Relaxed structures from a DFT study of Cu on Al's site at the P core of the 30° Shockley partial in AlP (F-43m)

They can include metastable forms and reference structures, such as a clean host or a free molecule. Learned potentials proposed many of the starting structures, and made any amorphous part.

The defect in the dipole's cell (Al287CuP288, charge +1, net moment 1 μB), relaxed in r2SCAN:
576
Lattice="20.7067 -18.9869 0.9243 19.6401 18.9869 -0.847 0 0 15.4947" pbc="T T T"
P 12.064 9.066 -0.37
Al 14.314 9.851 -0.257
Al 27.739 9.879 -0.301
P 16.588 5.907 -0.207
P 23.317 5.915 -0.166
Al 18.827 6.694 -0.17
Al 25.539 6.712 -0.216
P 18.812 9.067 -0.186
P 25.518 9.075 -0.224
Al 21.049 9.857 -0.178
P 14.344 12.236 -0.237
Al 16.596 13.019 -0.16
Al 23.29 13.022 -0.172
P 21.154 2.752 -0.087
Al 23.374 3.549 -0.105
P 21.057 12.228 -0.146
P 16.66 15.397 -0.079
P 23.316 15.391 -0.098
Al 18.916 16.203 -0.052
Al 21.273 0.385 0.036
P 12.47 -0.507 0.07
Al 25.944 -2.772 0.229
Al 12.569 -2.828 0.297
P 28.294 -6.713 0.371
P 30.558 -3.482 0.373
Al 10.358 -6.064 0.454
Al 30.539 -5.893 0.461
P 10.398 -3.749 0.469
P 8.102 -6.759 0.578
Al 5.896 -2.785 0.689
Al 32.833 -2.761 0.771
P 5.928 -0.408 0.831
Al 3.777 0.427 0.923
P 39.796 -0.407 1.011
P 33.033 -0.382 1.122
Al 37.582 0.399 1.061
P 4.083 2.783 1.156
Al 6.365 3.547 1.22
P 6.418 5.922 1.321
Al 33.343 3.644 1.403
P 33.357 5.993 1.45
Al 8.687 6.663 1.482
Al 10.941 9.876 1.545
P 11.019 2.688 1.579
P 31.106 2.937 1.598
P 13.208 5.901 1.635
Al 28.877 6.77 1.603
P 28.87 9.121 1.62
P 9.234 -0.598 1.657
Al 13.252 3.52 1.696
P 26.669 5.935 1.714
Al 15.452 6.691 1.715
P 15.445 9.07 1.692
Al 17.689 9.855 1.748
Al 24.398 9.86 1.722
P 17.783 2.754 1.815
P 24.503 2.757 1.836
Al 20.015 3.541 1.836
Al 26.708 3.571 1.775
P 19.959 5.91 1.775
Al 22.19 6.701 1.77
P 22.168 9.069 1.757
P 17.709 12.232 1.779
P 24.397 12.226 1.751
Al 19.952 13.024 1.799
P 29.05 -0.411 1.948
Al 11.364 0.349 1.945
P 20.004 15.399 1.879
Al 22.245 16.205 1.862
P 15.697 -0.404 2.005
P 22.424 -0.409 1.977
Al 17.919 0.388 1.973
Al 24.636 0.391 1.957
Al 31.108 0.65 1.974
P 18.09 -16.216 2.112
Al 20.332 -15.415 2.079
P 20.329 -3.56 2.105
Al 15.847 -2.768 2.135
Al 22.559 -2.776 2.112
P 20.392 -13.044 2.16
Al 22.637 -12.256 2.169
Al 15.951 -12.223 2.219
P 15.945 -9.863 2.249
P 22.657 -9.882 2.199
Al 18.179 -9.079 2.203
Al 24.903 -9.101 2.241
P 18.154 -6.713 2.189
P 24.895 -6.723 2.217
Al 20.387 -5.929 2.172
P 27.102 -3.559 2.201
Al 13.68 -5.948 2.279
Al 27.139 -5.94 2.285
P 13.642 -3.59 2.253
Al 9.23 -2.895 2.321
Al 29.344 -2.765 2.253
P 29.409 -9.925 2.375
Al 11.469 -9.098 2.379
P 11.454 -6.744 2.415
P 31.668 -6.71 2.424
Al 6.984 -5.976 2.525
Al 33.929 -5.957 2.616
P 7 -3.617 2.58
Al 7.242 0.391 2.644
P 33.983 -3.573 2.694
Al 36.258 -2.794 2.789
P 2.74 -0.406 2.869
Al 0.533 0.403 2.914
P 36.463 -0.42 2.982
Al 34.274 0.398 3.047
P 7.538 2.717 3.144
P 34.405 2.773 3.301
Al 32.244 6.763 3.409
Al 9.832 3.441 3.455
P 9.818 5.843 3.452
P 29.996 6.039 3.535
P 12.065 9.069 3.505
Al 29.995 3.705 3.55
Al 12.062 6.674 3.551
P 25.525 9.085 3.649
Al 14.315 9.855 3.619
Al 27.75 9.889 3.572
P 14.339 12.24 3.641
P 14.399 2.746 3.681
P 27.835 2.775 3.708
Al 16.643 3.535 3.736
P 16.589 5.908 3.669
P 23.322 5.918 3.706
Al 18.829 6.696 3.705
Al 25.544 6.72 3.656
P 18.815 9.07 3.687
Al 21.052 9.861 3.696
P 21.067 12.236 3.727
Al 16.592 13.019 3.717
Al 23.303 13.031 3.702
P 21.157 2.755 3.782
Al 23.376 3.55 3.766
P 16.646 15.397 3.803
P 23.359 15.407 3.774
Al 18.899 16.199 3.826
P 19.082 -0.404 3.906
P 25.739 -0.413 3.924
Al 14.53 0.383 3.921
Al 21.296 0.388 3.901
Al 27.928 0.403 3.876
P 21.428 -16.211 4.011
Al 23.681 -15.416 4.023
Al 19.202 -2.771 4.034
P 12.277 -0.413 4.043
Al 16.996 -15.408 4.065
P 17.044 -13.038 4.142
P 23.75 -13.043 4.11
Al 19.282 -12.246 4.105
P 19.291 -9.876 4.137
Al 21.531 -9.09 4.133
P 21.514 -6.719 4.116
Al 17.035 -5.929 4.129
Al 23.754 -5.939 4.14
P 16.982 -3.563 4.066
P 23.7 -3.567 4.069
Al 25.935 -2.779 4.107
Al 26.004 -12.263 4.172
P 26.033 -9.882 4.191
Al 14.832 -9.086 4.201
P 14.811 -6.728 4.199
P 28.296 -6.711 4.244
P 30.569 -3.484 4.244
Al 12.496 -2.773 4.162
P 12.603 -9.877 4.285
Al 28.287 -9.106 4.289
Al 10.31 -5.912 4.339
Al 30.542 -5.895 4.332
P 10.261 -3.514 4.359
P 8.098 -6.737 4.451
Al 5.963 -2.79 4.558
Al 32.856 -2.782 4.628
P 6.217 -0.415 4.659
Al 3.959 0.394 4.771
P 39.745 -0.411 4.901
P 33.144 -0.419 4.976
Al 37.541 0.402 4.956
Al 31.085 0.652 4.962
P 4.116 2.765 5.02
Al 6.386 3.537 5.077
P 6.427 5.916 5.182
Al 33.355 3.643 5.262
P 33.36 5.993 5.328
Al 8.688 6.672 5.355
Al 10.942 9.882 5.42
P 10.982 2.679 5.494
P 31.127 2.921 5.451
P 13.201 5.893 5.516
Al 28.874 6.776 5.49
P 28.87 9.126 5.497
Al 13.242 3.511 5.592
Al 26.703 3.574 5.635
P 19.965 5.914 5.648
P 26.667 5.938 5.588
Al 15.45 6.687 5.592
Al 22.195 6.702 5.642
P 15.444 9.067 5.566
P 22.17 9.07 5.63
Al 17.69 9.854 5.621
Al 24.4 9.859 5.595
P 17.712 12.23 5.65
P 24.395 12.223 5.629
P 17.798 2.758 5.69
P 24.499 2.758 5.71
Al 20.027 3.545 5.709
Al 19.954 13.024 5.67
P 20.009 15.399 5.745
Al 22.25 16.209 5.724
P 15.74 -0.407 5.831
P 29.153 -0.373 5.805
Al 17.951 0.392 5.821
Al 24.623 0.392 5.847
P 22.413 -0.409 5.86
P 18.08 -16.214 5.989
Al 20.322 -15.412 5.956
P 20.388 -13.041 6.035
Al 22.632 -12.248 6.044
Al 20.387 -5.929 6.049
P 20.328 -3.56 5.985
Al 15.853 -2.771 5.991
Al 22.557 -2.777 5.989
Al 15.953 -12.223 6.095
P 15.946 -9.862 6.132
P 22.656 -9.875 6.072
Al 18.18 -9.079 6.08
Al 24.903 -9.094 6.117
P 18.153 -6.713 6.069
P 24.899 -6.716 6.09
Al 13.683 -5.941 6.133
P 13.638 -3.577 6.076
P 27.116 -3.546 6.071
Al 29.36 -2.739 6.117
Al 11.246 0.371 6.068
P 29.41 -9.919 6.246
Al 11.47 -9.101 6.223
P 11.46 -6.748 6.223
Al 27.145 -5.93 6.157
P 31.667 -6.705 6.3
Al 6.982 -5.984 6.411
Al 9.205 -2.886 6.422
Al 33.926 -5.949 6.496
P 6.981 -3.626 6.492
P 33.972 -3.561 6.584
Al 36.247 -2.784 6.671
P 2.769 -0.399 6.676
Al 0.556 0.403 6.745
Al 7.124 0.416 6.727
P 36.408 -0.406 6.881
Al 34.209 0.44 6.964
P 7.504 2.754 7.038
P 9.216 -0.578 7.101
P 34.395 2.797 7.184
P 9.809 5.866 7.329
Al 32.238 6.776 7.282
Al 9.809 3.471 7.364
Al 29.993 3.648 7.409
P 30.006 6 7.404
Al 12.059 6.683 7.43
P 12.066 9.076 7.379
Al 27.742 9.881 7.448
P 16.598 5.921 7.543
Al 25.541 6.714 7.532
P 25.52 9.077 7.524
Al 14.318 9.857 7.492
P 14.346 12.24 7.511
P 14.429 2.755 7.556
P 27.821 2.789 7.576
Al 16.662 3.551 7.61
Al 23.377 3.55 7.642
P 23.319 5.917 7.582
Al 18.837 6.702 7.579
P 18.816 9.073 7.562
Al 21.053 9.86 7.571
P 21.059 12.231 7.602
Al 16.598 13.022 7.588
Al 23.291 13.022 7.578
Al 27.983 0.437 7.712
P 21.157 2.754 7.66
P 16.661 15.399 7.669
P 23.315 15.391 7.65
Al 18.917 16.203 7.698
P 19.061 -0.401 7.788
P 25.784 -0.403 7.785
Al 14.695 0.399 7.781
Al 21.281 0.387 7.78
P 21.437 -16.212 7.876
Al 16.994 -15.406 7.944
Al 23.69 -15.417 7.883
P 16.965 -3.557 7.942
P 23.709 -3.561 7.941
Al 19.191 -2.768 7.908
P 12.532 -0.436 7.888
P 17.045 -13.038 8.017
P 23.753 -13.044 7.973
Al 26.008 -12.27 8.039
Al 19.283 -12.245 7.981
P 19.296 -9.875 8.011
Al 21.534 -9.089 8.008
P 21.519 -6.717 7.99
Al 17.024 -5.923 8.003
Al 23.758 -5.934 8.014
Al 12.565 -2.806 8.037
Al 25.945 -2.772 7.976
P 26.034 -9.887 8.061
Al 14.82 -9.072 8.075
P 14.792 -6.707 8.076
P 28.294 -6.71 8.117
P 30.558 -3.481 8.12
P 12.584 -9.851 8.162
Al 28.285 -9.104 8.161
Al 10.365 -6.065 8.207
Al 30.539 -5.891 8.207
P 10.403 -3.744 8.219
P 8.106 -6.755 8.326
Al 5.894 -2.79 8.441
Al 32.833 -2.76 8.518
P 5.94 -0.409 8.58
Al 3.783 0.427 8.672
P 39.797 -0.406 8.761
Al 37.583 0.399 8.81
P 33.033 -0.382 8.869
P 4.085 2.784 8.9
Al 6.366 3.549 8.97
P 6.417 5.925 9.065
Al 33.343 3.644 9.151
P 33.357 5.993 9.198
Al 8.681 6.683 9.235
P 11.024 2.715 9.345
P 31.106 2.938 9.346
Al 10.942 9.882 9.296
P 9.275 -0.579 9.378
P 13.213 5.915 9.387
Al 28.878 6.775 9.352
P 15.448 9.077 9.441
P 28.873 9.127 9.369
Al 13.263 3.537 9.461
Al 26.709 3.573 9.523
P 19.965 5.917 9.524
P 26.671 5.938 9.463
Al 15.458 6.699 9.467
Al 22.196 6.706 9.519
P 22.173 9.074 9.505
Al 17.693 9.86 9.496
Al 24.403 9.866 9.47
P 17.712 12.236 9.527
P 24.403 12.232 9.499
Al 19.954 13.027 9.548
P 17.797 2.761 9.569
P 24.505 2.759 9.584
Al 20.026 3.547 9.586
P 20.008 15.401 9.628
Al 22.25 16.207 9.614
P 22.426 -0.407 9.725
P 29.049 -0.41 9.695
Al 17.951 0.395 9.725
Al 24.638 0.392 9.704
Al 31.108 0.651 9.721
Al 20.332 -15.415 9.826
P 15.741 -0.398 9.762
Al 11.394 0.391 9.783
P 18.091 -16.216 9.859
P 20.393 -13.044 9.908
Al 22.637 -12.255 9.917
P 22.657 -9.881 9.947
P 18.155 -6.713 9.936
Al 20.388 -5.928 9.919
P 20.33 -3.559 9.853
P 27.101 -3.558 9.948
Al 15.852 -2.762 9.881
Al 22.56 -2.775 9.859
Al 15.951 -12.223 9.966
P 15.946 -9.862 9.996
Al 18.18 -9.079 9.95
Al 24.903 -9.099 9.989
P 24.895 -6.722 9.964
Al 13.677 -5.919 10.027
Al 27.139 -5.939 10.033
P 13.633 -3.551 10.002
Al 29.344 -2.764 10.001
P 29.406 -9.91 10.121
Al 11.471 -9.088 10.13
Al 9.241 -2.878 10.076
P 11.457 -6.732 10.17
P 31.669 -6.706 10.172
Al 6.991 -5.968 10.275
P 7.01 -3.607 10.328
Al 33.93 -5.954 10.365
P 33.984 -3.571 10.442
Al 7.261 0.401 10.388
Al 36.259 -2.793 10.537
P 2.749 -0.404 10.618
P 36.463 -0.419 10.729
Al 0.54 0.403 10.662
Al 34.274 0.398 10.794
P 7.542 2.727 10.883
P 34.406 2.773 11.049
Al 9.836 3.465 11.236
P 9.811 5.866 11.191
Al 32.244 6.766 11.156
Al 29.995 3.706 11.298
P 29.997 6.04 11.282
Al 12.058 6.678 11.306
P 12.066 9.073 11.254
Al 27.754 9.901 11.321
P 14.406 2.751 11.429
P 16.592 5.913 11.418
Al 25.547 6.726 11.404
P 18.817 9.074 11.436
P 25.53 9.091 11.397
Al 14.315 9.857 11.369
Al 21.055 9.865 11.445
P 14.34 12.241 11.389
P 21.162 2.757 11.533
P 27.836 2.776 11.455
Al 16.643 3.54 11.487
Al 23.379 3.554 11.515
P 23.326 5.922 11.455
Al 18.831 6.7 11.454
P 21.072 12.239 11.475
Al 16.592 13.02 11.465
Al 23.308 13.037 11.451
P 23.369 15.412 11.522
Al 27.928 0.404 11.623
P 16.647 15.397 11.551
Al 18.901 16.199 11.574
P 19.093 -0.403 11.662
P 25.738 -0.413 11.672
Al 14.535 0.383 11.659
Al 21.304 0.39 11.652
P 21.43 -16.211 11.758
Al 16.997 -15.408 11.812
Al 23.683 -15.416 11.77
P 16.983 -3.563 11.813
P 23.7 -3.566 11.817
Al 19.203 -2.77 11.782
P 17.044 -13.038 11.888
P 23.751 -13.043 11.856
Al 26.005 -12.263 11.92
Al 19.283 -12.246 11.853
P 19.292 -9.875 11.884
P 26.033 -9.882 11.938
Al 14.832 -9.08 11.944
Al 21.532 -9.09 11.881
P 14.81 -6.721 11.939
P 21.514 -6.718 11.864
Al 17.036 -5.927 11.875
Al 23.754 -5.939 11.888
Al 25.935 -2.779 11.855
Al 12.5 -2.694 11.927
P 12.302 -0.338 11.86
P 12.604 -9.874 12.033
Al 28.286 -9.103 12.039
P 28.296 -6.708 11.992
P 30.569 -3.482 11.992
Al 10.315 -5.879 12.092
Al 30.542 -5.894 12.081
P 10.273 -3.476 12.115
P 8.106 -6.723 12.2
Al 5.976 -2.78 12.312
Al 32.856 -2.782 12.376
P 6.24 -0.407 12.408
Al 3.975 0.394 12.519
P 39.746 -0.41 12.647
P 33.144 -0.418 12.723
Al 37.543 0.402 12.703
Al 31.085 0.651 12.709
P 4.116 2.765 12.766
Al 6.386 3.534 12.823
P 6.428 5.915 12.928
Al 33.355 3.643 13.008
P 33.361 5.992 13.074
Al 8.691 6.672 13.106
P 10.931 2.597 13.186
P 31.128 2.921 13.198
Al 28.875 6.778 13.237
P 28.871 9.128 13.244
Al 10.942 9.882 13.169
Al 13.167 3.457 13.32
P 13.188 5.862 13.26
P 26.668 5.939 13.335
Al 15.434 6.672 13.338
P 15.439 9.056 13.313
Al 24.403 9.866 13.343
P 17.796 2.757 13.438
Al 26.704 3.575 13.383
P 19.965 5.914 13.396
Al 22.195 6.705 13.39
P 22.173 9.074 13.378
Al 17.685 9.849 13.369
P 17.711 12.227 13.397
P 24.404 12.233 13.376
Al 19.953 13.023 13.417
P 24.5 2.758 13.459
Al 20.023 3.545 13.458
P 20.011 15.398 13.491
Al 22.252 16.21 13.471
P 15.74 -0.409 13.576
P 22.414 -0.409 13.613
P 29.153 -0.374 13.553
Al 17.945 0.39 13.572
Al 24.623 0.392 13.596
P 18.081 -16.214 13.736
Al 20.324 -15.412 13.703
P 20.327 -3.56 13.733
Al 15.847 -2.77 13.737
Al 22.557 -2.777 13.737
P 20.389 -13.041 13.782
Al 15.953 -12.222 13.84
Al 22.633 -12.248 13.792
P 22.657 -9.875 13.82
Al 18.179 -9.078 13.827
P 18.153 -6.712 13.816
P 24.9 -6.717 13.838
Al 20.386 -5.929 13.796
P 13.637 -3.58 13.817
P 27.116 -3.547 13.82
Cu 11.207 0.347 13.821
P 15.946 -9.861 13.875
Al 24.904 -9.095 13.865
Al 13.682 -5.937 13.874
Al 27.145 -5.931 13.907
Al 29.36 -2.739 13.865
P 29.409 -9.918 13.996
Al 11.469 -9.096 13.968
P 11.459 -6.743 13.968
P 31.667 -6.705 14.048
Al 6.992 -5.962 14.159
Al 33.926 -5.949 14.244
P 7.01 -3.601 14.243
Al 9.233 -2.802 14.183
P 33.972 -3.561 14.332
Al 36.247 -2.784 14.418
P 2.771 -0.398 14.418
Al 0.558 0.403 14.491
Al 7.155 0.412 14.491
P 36.408 -0.406 14.627
Al 34.209 0.44 14.711
P 7.491 2.756 14.786
P 9.266 -0.503 14.89
P 34.395 2.798 14.931
Al 32.238 6.775 15.028
Al 9.814 3.424 15.052
P 9.809 5.839 15.071
P 30.006 5.999 15.15
Al 29.993 3.647 15.155
Al 12.051 6.668 15.167
P 14.398 2.729 15.284
P 27.822 2.788 15.323
Al 16.631 3.533 15.349
P 19.053 -0.402 15.54
P 25.785 -0.403 15.533
Al 14.617 0.363 15.498
Al 27.984 0.436 15.459
P 21.438 -16.212 15.623
Al 23.692 -15.418 15.631
Al 16.995 -15.406 15.691
P 23.754 -13.045 15.721
Al 19.283 -12.245 15.728
P 21.519 -6.717 15.737
P 16.962 -3.557 15.69
P 23.709 -3.562 15.689
Al 19.187 -2.769 15.656
P 17.045 -13.037 15.764
Al 26.011 -12.274 15.786
P 19.295 -9.875 15.758
P 26.035 -9.89 15.81
Al 14.821 -9.076 15.819
Al 21.534 -9.089 15.756
P 14.792 -6.713 15.816
Al 17.023 -5.923 15.751
Al 23.758 -5.935 15.761
P 12.584 -9.853 15.906
Al 28.286 -9.108 15.912
